Calculated properties

At the r2SCAN level, Zr2Rh (I4/mmm) shows a 4d-projected electron count per Zr site in the occupied bands of 3.0, a mean energy of the filled zirconium 4d states measured from the Fermi level of -1.86 eV, a 4d-projected electron count per Rh site in the occupied bands of 8.3 and a mean energy of the filled rhodium 4d states measured from the Fermi level of -3.03 eV. At the r2SCAN level, SrPd6Ga4 (P-6m2) shows a bulk modulus of 129 GPa. According to r2SCAN, Ni2RhSr (R-3m) has an imaginary dielectric function ε2 (interband only) at 0.5 eV of 31, an imaginary dielectric function ε2 (interband only) at 0.75 eV of 30, an imaginary dielectric function ε2 (interband only) at 1 eV of 57, an imaginary dielectric function ε2 (interband only) at 1.25 eV of 42, an imaginary dielectric function ε2 (interband only) at 1.5 eV of 24 and an imaginary dielectric function ε2 (interband only) at 2 eV of 14. According to r2SCAN+U shifted to the HSE06 gap, F11LaMo2 (Ibam) has a long-wavelength refractive index of 1.62, an optical permittivity ε_opt of 2.64, a refractive index at 589 nm of 1.65, a long-wavelength refractive-index anisotropy of 0.015, a birefringence at 589 nm of 0.018 and an Abbe number (νd) of 35.